Calculated properties

DFT (PBEsol) run on MgNbPt2 intermetallic (#123) finished: incompressibility = 177 GPa
DFT (PBEsol) run on TiCuAl5 (R3m), Zr substituting for Ti, 1 in 4 finished: a = 2.830 Å, cell length c = 47.48 Å, doped-site bond distance d_avg, averaged over the 12 nearest neighbours = 2.840 Å, per-atom volume change ΔV/V0 = 1.484 %
HSE06 hybrid DFT run on ScTiIrNi intermetallic (#216), (110) surface, film 4.4 angstroms in thickness finished: D(E) averaged from about 0.2 eV below to about 0.2 eV above EF = 0.716 states/eV per atom
r2SCAN meta-GGA run on strontium niobium vanadium oxide (Sr5Nb2V2O15) (#156) finished: heat of formation = -3.13 eV per atom
r2SCAN meta-GGA run on beryllium mercury zinc sulfide (Be2HgZnS4) (#8), (010) surface, film 3.7 angstroms in thickness finished: calculated smallest valence-to-conduction band gap at the same k-point = 3.344 eV
r2SCAN meta-GGA run on Hf3Zr3GaBi2 intermetallic (#189) finished: incompressibility = 112 GPa
PBEsol+D3(BJ) run on indium aluminum phosphide (In2Al3P5) (#5) finished: hole effective mass (harmonic mean over directions) = 0.283 m₀
r2SCAN meta-GGA run on molybdenum rhodium phosphide (MoRhP) (#62), neutral rhodium monovacancy, 24-atom host supercell finished: D(E) averaged from about 0.4 eV below to about 0.4 eV above EF = 0.517 states/eV per atom